aqueous Si-Si bond oxidation reaction SiH2(OH)-SiH(SiH3)2 + H2O2 (cluster model of silicon), 3 further explicit waters, etchant at 1 mol/L, multistep oxidation by r2SCAN-D4/SMD//B3LYP-D4 (remark: this method missed its lab check; in ωB97M-V/SMD it lies below a neighboring minimum, so is no barrier from that side) → ΔG at 25 °C from the separated reactants to the first transition state (Si–O bond formation with hydrogen transfer) 52.7 kJ/mol
Ge–Ge bond scission by OH⁻ in water for the germanium model cluster Ge(GeH3)F2–GeH3, 3 further explicit waters, etchant at 1 mol/L, associative path by PBE0-D3(BJ)/SMD//B3LYP-D4 (remark: this method missed its lab check; no saddle was found, so a constrained structure stands in for it; in ωB97M-V/SMD it lies below a neighboring minimum, so is no barrier from that side) → G(TS1) − G(separated reactants) for Ge–O formation at 25 °C 31.3 kJ/mol
Si–C bond hydrolysis of the low-k SiCOH model cluster Si(OSiH3)(OH)2-CH3 in liquid water, 3 further explicit waters, in pure water, associative path by ωB97M-V/SMD//B3LYP-D4 (remark: this method missed its lab check; in ωB97M-V/SMD it lies below a neighboring minimum, so is no barrier from that side) → first transition-state Gibbs energy referenced to infinitely separated reactants (silicon–oxygen bond formation and 2 hydrogen transfers, 25 °C) 104.2 kJ/mol
Ge–O bond scission by H3PO4 in water for GeH(GeH3)2–OH (a cluster model of Ge), 3 further explicit waters, etchant at 1 mol/L, associative path by PBE0-D3(BJ)/SMD//B3LYP-D4 (remark: this method missed its lab check; no saddle was found, so a constrained structure stands in for it) → G(TS1) − G(separated reactants) for Ge–O formation at 25 °C 47.9 kJ/mol, Gibbs energy of the Ge–O cleavage transition state (TS2) at 25 °C measured from the reactants at infinite separation 16.1 kJ/mol